Crystal  Space group  Case  Method  Remark  Computed band gap [eV]  experiment
intermetallic Ni4Au  C2/m, monoclinic  fixed Pt4Au cell  WC  -  0.0  -
intermetallic MgScInZn  Pmmm, orthorhombic  -  DFT-PBEsol  -  0.0  -
Be2Zn3S4Se  I-4m2  +3.6% shear strain between [100] and [001]  r²SCAN0  -  4.8  -
iron cobalt germanide Fe2Co3Ge  P-3m1, trigonal  under uniaxial strain of -2% in the [0001] direction  DFT (LDA)  -  0.0  -
intermetallic Nb3Ni  Pm-3n, cubic  -  hybrid DFT (HSE06)  -  0.0  -
sodium silver gold oxide Na6AgAuO2  P-6m2, hexagonal  -  hybrid DFT (HSE06)  -  1.4  -
intermetallic Pd3In  Pm-3m, cubic  uniaxial ε_[110] = +1.6%, ε⊥ = 0  DFT (r2SCAN)  -  0.0  -
intermetallic CoPtCu10  C2/m, monoclinic  -  PBEsol+DMFT  -  0.0  -
sodium silver fluoride NaAgF2  R-3m, rhombohedral  -  DD-r²SCANH+SOC  -  5.3  -
TiSiC2  P3m1  at 3 GPa  hybrid DFT (HSE06)  -  1.7  -
Ca5MgSSe5  Cm  -  r²SCANh  -  3.3  -
ferroelectric LiO3Ta  -  +4.5% (0001) biaxial strain, out-of-plane dimension fixed  DFT (r2SCAN)  -  4.1  unstrained LiO3Ta (R3c): band gap = 4.7 eV
BaO6S2  R3, rhombohedral  -  HSE06+D3(BJ)  -  6.9  -
TiVS4  P2/m  on the lattice of HfVS4  BEEF-vdW  doubtful: it relaxed to a cell whose proportions differ from the given one's by over 8%  0.0  -
magnesium mercury lead phosphide MgHgPb2P4  I-4, tetragonal  -  hybrid DFT (HSE06)  -  0.3  -
YTi2Rh3  P4/mmm  on the lattice of YHf2Rh3  HISS+SOC  -  0.0  -